{"compound": "In4HgTe3", "space_group": "P2/c", "method": "LDA", "near-Fermi-level density of states (DOS, window half-width ≈ 0.4 eV) [states/eV per atom]": 0.367}
{"compound": "Zn6S2SeTe3", "space_group": "P3m1", "method": "OFR2", "calculated smallest direct gap [eV]": 0.497}
{"compound": "Cu2SnS3", "space_group": "Cc", "method": "HSE06", "calculated VBM–CBM gap [eV]": 0.56}
{"compound": "URe2", "space_group": "P63/mmc", "system": "+1% uniaxial strain along [0001]", "method": "r²SCAN", "mean transverse strain ε_trans [%]": -0.381}
{"compound": "VIn3O6", "space_group": "R3", "system": "spins alternating (10-11) planes", "method": "r²SCAN", "maximum local spin moment [Bohr magnetons]": 1.802}
{"compound": "Ta4Au", "space_group": "I4/m", "method": "HSE06", "calculated VBM–CBM gap [eV]": 0.00}
{"compound": "La4AgAuGe4", "space_group": "Cm", "method": "PET-OMAD-S (machine-learned potential)", "Voigt–Reuss–Hill shear modulus [GPa]": 27.23, "E_Hill [GPa]": 71.52, "Hill-averaged Poisson ratio": 0.313, "polycrystalline longitudinal elastic wave velocity vl [km/s]": 3.565, "transverse wave speed cT in a polycrystalline solid [km/s]": 1.859, "Debye temperature derived from elastic moduli [K]": 213.9}
{"compound": "MnFe4Pt3Pd4", "space_group": "Pmmm", "method": "HSE12s", "remark": "not the ground state; doubtful: the run may have ended in a false, metastable or unconverged electronic or spin state", "magnetic moment [μ_B/atom]": 1.72}
{"compound": "ZnSnAsP", "space_group": "I212121", "system": "+2.4% uniaxial strain along [100]", "method": "GW (G0W0 from r2SCAN)", "calculated smallest direct gap [eV]": 1.041}
{"compound": "Zr2SiGeO8", "space_group": "I-4m2", "method": "SevenNet-l3i5+D3(BJ) (machine-learned potential)", "single-crystal elastic constant C44 [GPa]": 79.54, "Hill-averaged Poisson ratio": 0.320, "polycrystalline longitudinal elastic wave velocity vl [km/s]": 8.065, "transverse wave speed cT in a polycrystalline solid [km/s]": 4.148, "Debye temperature derived from elastic moduli [K]": 611.1}
{"compound": "Ni3ZnO7", "space_group": "R-3", "method": "HSE06", "unit-cell parameter a [Å]": 7.345, "c [Å]": 14.31, "density [g/cm³]": 5.266, "mean nearest-neighbor separation [Å]": 1.841, "shortest Zn–X distance (X in the first shell) [Å]": 1.951, "first-shell Zn bond distance (max.) [Å]": 1.989}
{"compound": "Ba5SrTi4O14", "space_group": "Amm2", "system": "+0.5% uniaxial strain along [001]", "method": "r²SCAN", "calculated VBM–CBM gap [eV]": 2.31}